Simulation summary

r2SCAN+rVV10 run on hydroxylated α-Al2O3(0001), with 15.3 bridging OH per nm², Sn atom (bonded to 4 O, and to O of the surface) of intact adsorbed Sn(OMe)4, coverage 0.73 per nm² finished: shortest Sn-O bond distance = 1.99 Å, longest Sn–O bond = 2.03 Å, tin–oxygen bond distance to the surface = 2.08 Å, height h above the top non-H atom of the adsorbate-free slab = 2.2 Å